Computed values

When a neutral Y vacancy in Y2Ge2O7 in P43212 (Y-rich) is calculated with DFT (r2SCAN), the formation energy is 15.1 eV.
We ran DFT (r2SCAN) on a neutral oxygen-site vacancy in orthorhombic LaY7O12 in I212121, No. 24 (under oxygen-rich conditions, 8d position at fractional coordinates 0.15, 0.37, 0.1) and found that its formation energy is 6.9 eV.
We ran DFT (r2SCAN) on a neutral oxygen-site vacancy in monoclinic SrAl4O7 in C2/c, No. 15 (Wyckoff site 8f, x = 0.12, y = 0.26, z = 0.67, O-rich chemical potential) and found that its formation energy is 6.4 eV.
We ran r2SCAN+rVV10 on a neutral silver-site vacancy in tetragonal Ag3CuIn4Te8 in P-4, No. 81 (Wyckoff position 1a at (0, 0, 0), Ag-rich limit) and found that its formation energy is 0.3 eV.
We ran DFT (r2SCAN) on a neutral chromium-site vacancy in orthorhombic Ba3CrO6 in Cmc21, No. 36 (at the Cr-rich extreme) and found that its formation energy is 10.5 eV.
When a neutral cobalt-site vacancy in TiNiSi-type MnCoSi (at the Co-rich extreme) is calculated with DFT (r2SCAN), the formation energy is 1.8 eV.
We ran DFT (r2SCAN) on a neutral cobalt-site vacancy in tetragonal YCo9Si2 in I41/amd, No. 141 (32i site at (0.12, 0.04, 0.19), Co-rich conditions) and found that its formation energy is 1.4 eV.
When a neutral manganese-site vacancy in orthorhombic Mn5Ge2 in Ibam, No. 72 (Wyckoff position 4a at (0, 0, 0.25), Mn-rich limit) is calculated with DFT (r2SCAN), the formation energy is 0.6 eV.